Calculated properties

InGaAl2N4 [#111] by PBEsol → electron effective mass 0.21 m_e
HfSiC2 [#160] by LDA (remark: doubtful) → electron effective mass 0.64 m_e
rock-salt SrSe [Fm-3m], -2.4% uniaxial strain along [110], other dimensions held by r2SCAN+D3(BJ) (remark: doubtful) → electron effective mass 0.38 m_e
cristobalite-type BPO4 by PBEsol → electron effective mass 0.58 m_e
matlockite-type CaFCl by PBEsol → electron effective mass 0.63 m_e
NaCl-type LiI, +0.75% biaxial strain in the (001) plane by PBE+D3 (remark: doubtful) → electron effective mass 0.29 m_e
SnZnO2 [#122] by r²SCAN → electron effective mass 0.41 m_e
rutile MgF2 [#136], -2% uniaxial strain along [001] by PBEsol → electron effective mass 0.52 m_e
rock-salt NaCl [Fm-3m], at 6 GPa by PBE+D3(BJ) → electron effective mass 0.38 m_e
B2AsSb [#160] by r²SCAN → electron effective mass 0.30 m_e
delafossite CuRhO2 [#166] by PBE → electron effective mass 0.52 m_e
famatinite-type InGa3P4 [I-42m] by PBEsol (remark: doubtful) → electron effective mass 0.11 m_e